DFT results

With rev-vdW-DF2, we obtain for the reaction Ni(Me-amd)2(g) + 7/2 CH3OH(g) → Ni(s) + 7/2 CO(g) + 2 N2(g) + 8 CH4(g) (Me-amd: N,N'-dimethylacetamidinate) (remark: this method missed its lab check, putting depositions too far uphill) a ZPE-uncorrected reaction energy (electronic energies only) of -1.54 eV, a reaction Gibbs energy at 200 °C with all gaseous species at partial pressures of 1 bar of -8.23 eV, a reaction Gibbs energy at 300 °C with all gaseous species at partial pressures of 1 bar of -9.44 eV and a reaction Gibbs energy at 400 °C with all gaseous species at partial pressures of 1 bar of -10.63 eV. Calculations on the reaction 4 TiCpCl3(g) + 2 SiH4(g) → TiSi2(s) + 3 TiCl4(g) + 26/3 C2H2(g) + 8/3 CH4(g) with RPBE//rev-vdW-DF2 (remark: this method missed its lab check, putting depositions too far uphill) yield a ZPE-uncorrected reaction energy (electronic energies only) of 15.37 eV, a reaction Gibbs energy at 200 °C with all gaseous species at partial pressures of 1 bar of 8.52 eV, a reaction Gibbs energy at 300 °C with all gaseous species at partial pressures of 1 bar of 7.17 eV and a reaction Gibbs energy at 400 °C with all gaseous species at partial pressures of 1 bar of 5.83 eV. Calculations on the reaction RuCp2(g) + 8/3 HCHO(g) → Ru(s) + 5 C2H2(g) + 8/3 CO(g) + 8/3 H2(g) with optB88-vdW//rev-vdW-DF2 (remark: this method missed its lab check, putting depositions too far uphill) yield a ZPE-uncorrected reaction energy (electronic energies only) of 11.18 eV, a reaction Gibbs energy at 200 °C with all gaseous species at partial pressures of 1 bar of 5.30 eV, a reaction Gibbs energy at 300 °C with all gaseous species at partial pressures of 1 bar of 4.26 eV and a reaction Gibbs energy at 400 °C with all gaseous species at partial pressures of 1 bar of 3.21 eV. With RPBE//rev-vdW-DF2, we obtain for the reaction Ir(hfac)(CO)2(g) + 7/4 O2(g) → Ir(s) + CF3CHO(g) + 3/2 CF2O(g) + 3/2 CO2(g) + 2 CO(g) (hfac: hexafluoroacetylacetonate) (remark: this method missed its lab check, putting depositions too far uphill) a ZPE-uncorrected reaction energy (electronic energies only) of -5.57 eV, a reaction Gibbs energy at 200 °C with all gaseous species at partial pressures of 1 bar of -8.29 eV, a reaction Gibbs energy at 300 °C with all gaseous species at partial pressures of 1 bar of -8.81 eV and a reaction Gibbs energy at 400 °C with all gaseous species at partial pressures of 1 bar of -9.33 eV.